Calculated properties

Within transition-state theory on optB88-vdW//r2SCAN+rVV10, HfCl4 adsorbed on a full inhibitor layer of butyltrihydroxysilane (bound by Si(nBu)(OH)3 + H* → SiC4H11O2* + H2O; 2.8 per nm²), less one molecule per cell, on non-crystalline SiO2 with 4.1 surface OH groups per square nanometer (1.45 nm² periodic slab, gas held at 10 Pa) (remark: not checked against measurements; one patch of a glass that a learned potential made; the slab has a lower form; with estimated vibrations) is found to have a log₁₀ of the equilibrium fractional surface coverage of the undissociated molecule at 250 °C, reactions excluded of 0.0.